DFT results

compound & symmetry & case & functional & remark & result \\
\hline
ordered Ge₁.₅Si₁.₅N₄ & No. 44 & boron dopant on a germanium site (B(Ge)) (6-fold site), 1 in 6 & SevenNet-0+D3(BJ) (machine-learned potential) & - & energy of substitution 0.99 eV \\
ordered In₀.₂₅Ga₀.₇₅Se & No. 8 & two-dimensional crystal, 1 layer & MS2 & doubtful: it includes the strain energy of another functional's geometry & E_f -0.55 eV/atom \\
ordered Al₀.₂₅In₀.₂₅Ga₀.₅Sb₀.₅As₀.₅ & No. 6 & - & revPBE+D3(BJ) & - & formation energy referenced to the Pm phases of AlInGa₂Sb₄ and AlInGa₂As₄ 23.15 meV per atom \\
VWSi₂C₄ & No. 156 & neutral carbon vacancy (Vac(C)) (next to 3 Si and 1 V), 32-atom cell & DFT (r2SCAN) & - & DOS near EF (about ±0.4 eV) 0.440 states/eV per atom \\